We ran r2SCAN+U shifted to the HSE06 gap on PbFeCr2F8 (space group P-1) and found that its long-wavelength index of refraction is 1.66, its ε_inf is 2.77, its n at 589 nm is 1.70, its long-wavelength Δn is 0.029, its Δn(589 nm) is 0.048 and its Abbe's number is 26.
When Cd3PuO6 (space group P-1) is calculated with r2SCAN+U, the average volume per atom is 14.6 A^3/atom.
We ran r2SCAN on TaVMo3 (space group Cmcm) and found that its Im ε_inter at ħω = 0.5 eV is 69, its Im ε_inter at ħω = 0.75 eV is 49, its Im ε_inter at ħω = 1 eV is 37, its Im ε_inter at ħω = 1.25 eV is 38, its Im ε_inter at ħω = 1.5 eV is 33 and its Im ε_inter at ħω = 2 eV is 28.
We ran r2SCAN on Sc4Pd3Zn2 (space group C2/m) (remark: metallic, and in good metals electrons carry most of the heat) and found that its Pugh's ratio B/G is 2.86, its longitudinal acoustic velocity is 4.56 km/s, its sound velocity vT (shear mode) is 2.23 km/s, its average elastic wave velocity vm is 2.50 km/s, its Debye temperature is 285 K and its κL,min is 0.74 W/m·K.
When CaRhPtAl5 (space group Imm2) is calculated with r2SCAN, the main component Vzz of the EFG tensor at Ca is 3.61 ×10²¹ V/m², the EFG asymmetry (Ca) is 0.30, the Ca quadrupolar coupling magnitude is 3.57 MHz, the highest Ca NQR frequency is 0.757 MHz, the main component Vzz of the EFG tensor at Rh is 4.30 ×10²¹ V/m² and the EFG asymmetry (Rh) is 0.26.
We ran r2SCAN+U on A-site-ordered perovskite EuCu3Fe4O12 and found that its net spin moment is 0.00 μ_B/atom.
We ran r2SCAN on Ca3Zn4Ge2 (space group C2/m) and found that its worst-axis resistivity scaling figure of merit ρ0 × λ is 42.6 ×10⁻¹⁶ Ω m².
When CaPdGe3 (space group P2/m) is calculated with r2SCAN, the real permittivity ε′ at 633 nm is 2.9 and the imaginary part of the dielectric function at 633 nm is 14.